Calculated properties

Task: estimate the PBEsol result for BiIn2Au3 (010) (Cmcm, orthorhombic) (3.8 Å film).
Answer: mean distance to the nearest neighbour 2.727 Å, distance between the film's outermost nuclei 2.310 Å and shortest distance between two atoms 2.707 Å

Q: What does PBEsol give for Co6BaAs4 (101) (I4/mmm, tetragonal) (11.2 Å film)?
A: The mean distance to the nearest neighbour is 2.359 Å, the distance between the film's outermost nuclei is 10.81 Å and the shortest distance between two atoms is 2.230 Å.

Q: What does r2SCAN give for nickel monoselenide (001) (P4_2/mnm, tetragonal) (10.7 Å film)?
A: The mean distance to the nearest neighbour is 2.251 Å, the distance between the film's outermost nuclei is 9.147 Å and the shortest distance between two atoms is 2.218 Å.

Task: estimate the r2SCAN result for CuSc2S (001) (Cmcm, orthorhombic) (11.2 Å film).
Answer: mean distance to the nearest neighbour 2.538 Å, distance between the film's outermost nuclei 9.467 Å and shortest distance between two atoms 2.479 Å

Task: estimate the PBEsol result for a (110) slab of ZnBa2 (about 12 Å thick, with Hf for the outermost Ba).
Answer: mean distance to the nearest neighbour 2.927 Å, height between the outermost atoms 8.049 Å and distance from a replaced site to the nearest atom of the rest of the film 2.686 Å

Q: What does PBEsol give for Ni3Pd2GeSi3 (010) (Amm2, orthorhombic) (5.4 Å film)?
A: The mean distance to the nearest neighbour is 2.349 Å, the distance between the film's outermost nuclei is 4.010 Å and the shortest distance between two atoms is 2.287 Å.

Task: estimate the HSE06 result for RbCsTe3 (110) (Cmc2_1, orthorhombic) (20.5 Å film).
Answer: mean distance to the nearest neighbour 3.166 Å, distance between the film's outermost nuclei 19.95 Å and shortest distance between two atoms 2.744 Å

Task: estimate the r2SCAN result for Ni3Ba (11-20) (R-3m, rhombohedral) (10.2 Å film).
Answer: mean distance to the nearest neighbour 2.459 Å, distance between the film's outermost nuclei 9.034 Å and shortest distance between two atoms 2.303 Å

Q: What does PBEsol give for NbCrCN (11-20) (R3m, rhombohedral) (7.6 Å film)?
A: The mean distance to the nearest neighbour is 1.920 Å, the distance between the film's outermost nuclei is 6.169 Å and the shortest distance between two atoms is 1.762 Å.

Task: estimate the r2SCAN result for InNiY2 (110) (P4/mmm, tetragonal) (9.6 Å film).
Answer: mean distance to the nearest neighbour 2.831 Å, distance between the film's outermost nuclei 7.458 Å and shortest distance between two atoms 2.635 Å

Task: estimate the r2SCAN result for the (010) surface of Y3Ag2Si4 (C2/m) (8.4 Å film).
Answer: mean distance to the nearest neighbour 2.569 Å, distance between the film's outermost nuclei 6.523 Å and shortest distance between two atoms 2.320 Å

Q: What does r2SCAN give for bismuth(III) fluoride (100) (Cmcm, orthorhombic) (9.5 Å film)?
A: The mean distance to the nearest neighbour is 2.233 Å, the distance between the film's outermost nuclei is 7.559 Å and the shortest distance between two atoms is 2.160 Å.

Q: What does PBEsol give for MgBaO2 (010) (Pnma, orthorhombic) (6.9 Å film) (remark: doubtful: the cells may differ in a second way, such as a distortion that only some of them made, so their differences needn't come from the stated change)?
A: The mean distance to the nearest neighbour is 2.064 Å, the distance between the film's outermost nuclei is 8.223 Å and the shortest distance between two atoms is 1.877 Å.

Q: What does r2SCAN give for GaIn8Pt3 (111) (Pm-3m, cubic) (7.4 Å film)?
A: The mean distance to the nearest neighbour is 2.758 Å, the distance between the film's outermost nuclei is 5.603 Å and the shortest distance between two atoms is 2.736 Å.

Task: estimate the r2SCAN result for the (11-20) surface of Y4RuCu2Zn (R-3m) (9.7 Å film).
Answer: mean distance to the nearest neighbour 2.816 Å, distance between the film's outermost nuclei 7.639 Å and shortest distance between two atoms 2.723 Å

Task: estimate the r2SCAN result for AgPd4 (001) (Immm, orthorhombic) (13.8 Å film).
Answer: mean distance to the nearest neighbour 2.719 Å, distance between the film's outermost nuclei 12.37 Å and shortest distance between two atoms 2.698 Å